DFT results

AgCu3(110) surface [P4/mmm, #123], t_film = 7.6 Å; EAM (force field); specific surface energy 1.18 J m⁻²
MgHfNi2Bi2(110) surface [I-42d, #122], t_film = 6.5 Å; PBEsol; specific surface energy 1.28 J m⁻²